First-principles data

hexagonal tantalum mononitride [P-6m2], freestanding 1.3 nm thick membrane with (0001) surface orientation, made, 9 atomic planes, Ta termination on each side, ordered F adsorption on the top surface at 6.7 atoms nm⁻², [11-20] transport at 300 K by PBEsol on rescaled r²SCAN geometries (remark: not checked against measurements; a slightly lower magnetic state may exist; for the clean film: functionals differ widely on its moments) -> ballistic conductance normalised by that of the bare film for the same transport direction 0.616
hexagonal aluminum nitride [P63mc], (10-10) cleavage through a layer of substitutional Bi on N sites, wurtzite, 1.62 Bi atoms/nm² (1 per 4 primitive surface cells), charge-neutral supercell, cleaved across an interlayer spacing of 1.79 Å, both faces terminated by Al and N by DFT-r2SCAN (remark: on a k-mesh that may miss the band edges) -> theoretical band gap at a rigid opening of 0.25 Å 2.42 eV, theoretical band gap at a rigid opening of 0.45 Å 2.08 eV, theoretical band gap at a rigid opening of 0.65 Å 1.72 eV, theoretical band gap at a rigid opening of 0.9 Å 1.30 eV, theoretical band gap at a rigid opening of 1.4 Å 0.72 eV, theoretical band gap at a rigid opening of 2.2 Å 0.34 eV
amorphous-phase Ga2O3, Ga atom (bonded to 5 O; 3.77 Å from the defect) at an O vacancy holding one H (charge -1; as H on metal; the missing O was bonded to 3 Ga; nearest metals Ga at 1.4 Å, Ga at 1.5 Å, Ga at 2.6 Å, Ga at 2.8 Å and Ga at 3.4 Å) by LAK on r²SCAN geometries (remark: such values missed their lab check; a learned potential made the glass; the structure isn't a minimum in HSE06; metals trap two of the electrons) -> nuclear quadrupole coupling constant C_Q of ⁷¹Ga 19.5 MHz
otherwise clean (110)-oriented InP surface, reaction CH3* → CH2* + H* (decomposition of an adsorbed fragment; the group's H moves to a surface P atom that is three or more bonds from its site, and its C atom bonds to a surface In atom that is two bonds from its site) at two bonded surface atoms (In-CH3 and P-H), in-plane supercell area 1.47 nm² by rev-vdW-DF2//r²SCAN+rVV10 (remark: not checked against measurements) -> reaction energy ΔE 1.83 eV, ΔE_rxn, product at the best site found 0.92 eV
the reaction N2H4* → NH2NH* + H* on Ru(0001) precovered with 1.3 dmbd per nm², 1.59 nm² cell, dmbd: 2,3-dimethylbutadiene by optB88-vdW//rev-vdW-DF2 (remark: the same calculation in rev-vdW-DF2 missed its lab check on clean surfaces' barriers) -> activation barrier relative to the adsorbed reactant 0.97 eV, activation energy of the reverse reaction from the separately adsorbed products 1.51 eV
gaseous SnCl3(dmae), name: trichloro(2-dimethylaminoethoxo)tin by G0W0@ωB97X-D3(BJ)//ωB97X-D3(BJ) (remark: not checked against measurements) -> binding energy of occupied level 8, counted from the highest, with levels of like energy grouped 12.9 eV, binding energy of occupied level 9, counted from the highest, with levels of like energy grouped 13.3 eV, binding energy of occupied level 10, counted from the highest, with levels of like energy grouped 13.9 eV, binding energy of occupied level 11, counted from the highest, with levels of like energy grouped 14.0 eV, binding energy of occupied level 12, counted from the highest, with levels of like energy grouped 14.4 eV, binding energy of occupied level 13, counted from the highest, with levels of like energy grouped 14.7 eV
reaction NH* → H* + N* on Al/Cu-terminated θ-CuAl2(101) by RPBE//rev-vdW-DF2 -> activation barrier relative to the adsorbed reactant 1.48 eV
P6_3mc ZnO with a substitutional Mn_Zn concentration of 5.9×10²⁰ cm⁻³ (1.39% of Zn sites), periodically repeated neutral dopants, lattice constants fixed at the undoped r2SCAN values, no SOC by DFT-r2SCAN (remark: not checked against measurements) -> shift due to doping of the lowest-energy majority-spin level arising from the splitting of the valence band maximum (VBM) -0.036 eV, spectral weight of the lowest majority-spin VBM-derived level 86 %, shift of the second-lowest majority-spin VBM-derived level upon doping 0.830 eV, VBM spectral weight in the second lowest of its split levels (majority spin) 9 %
tungsten (110) surface with a half-monolayer (2×1) oxygen overlayer in threefold hollow sites, after adsorption of 10.6 fluorine atoms per square nanometer, removal of one surface atom as WF5(g), 1.13 nm² slab cell by rev-vdW-DF2//r²SCAN+rVV10 (remark: not checked against measurements; a rebuilt layer, which a real surface needn't reach; an upper bound) -> energy cost of removal at the easiest site found, with any ligands abstracted from the surface 2.12 eV
α-quartz SiO2(0001) slab with 9.7 F per nm² and 5.6 adsorbed HF per nm², reaction HF(g) → HF(surface, split or whole), 1.44 nm² slab cell by RPBE//r²SCAN+rVV10 (remark: not checked against measurements; a rebuilt layer, which a real surface needn't reach) -> mean energy change of the reaction on going from zero to this coverage -0.35 eV, average ΔE of reaction over the coverage range from 4.2 per nm² to the present coverage -0.40 eV
Co [Fm-3m], Ti-N pair (Ti on Co's site and interstitial N), 108-site supercell, 1.93 Å apart, sharing 4 host neighbours, N beside 5 Co by PBEsol on rescaled r²SCAN geometries (remark: not checked against measurements) -> binding energy (positive for attraction) 0.113 eV
monoclinic hafnium dioxide [P21/c], W-O pair (W_Hf–O_i), charge +1, spin 1/2, about C1 symmetry, nucleus: Hf with 8 O at 2.05 to 2.36 Å, 2.11 Å from the atom with the most spin by DD-PBE0 on HSE06 geometries (remark: this charge is never the stable one; the isotropic part lacks core polarization) -> isotropic hyperfine coupling constant of ¹⁷⁷Hf -26.4 MHz, dipolar ¹⁷⁷Hf hyperfine coupling constant T (A∥ = a_iso + 2T) -0.61 MHz
α-aluminium oxide [R-3c], substitutional Ni impurity at the Al site (Ni_Al), charge -1, spin 1, about C3 symmetry, nucleus: Al with 6 O at 1.81 to 1.99 Å, 3.21 Å from the atom with the most spin, mean of 3 alike by DD-PBE0 on HSE06 geometries -> ²⁷Al C_Q -3.89 MHz, spin-up minus spin-down electron count in the atom's Voronoi cell 0.000 electrons
N on Si's site near the interface of nitrided SiO2 on Si(001), located in Si, interface 1 at a distance of 7.6 Å by TASK (remark: one site in one model; shallow levels aren't counted) -> stable charge state at the Si VBM 1 e, stable charge state with the Fermi level at the conduction band minimum of Si -1 e
a-Ga-Zn-O (cation ratio Ga:Zn = 1:5), O atom (bonded to 4 Zn; 3.34 Å from the defect) at an O vacancy (charge +2; the missing O was bonded to 1 Ga and 3 Zn; nearest metals Zn at 1.8 Å, Zn at 2.1 Å, Zn at 2.3 Å, Ga at 2.5 Å and Zn at 3.2 Å) by LAK on r²SCAN geometries (remark: such values missed their lab check; a learned potential made the glass) -> ¹⁷O quadrupolar coupling constant C_Q -1.56 MHz
oxygen interstitial near the interface between monoclinic HfO2(001) and amorphous SiO2, 2.1 Å into the monoclinic HfO2 from interface 1, bonded to 1 O at charge +2, bonded to 1 Hf + 2 Si at charge -2 by DFT-HSE06 (remark: one site in one model; shallow levels aren't counted; includes a wider rearrangement of the stack; the defect moves or rebonds away from this site; its depth differs with its charge) -> stable charge state (E_F at VBM of monoclinic HfO2) 2 e, stable charge with the Fermi level at the CBM of monoclinic HfO2 -2 e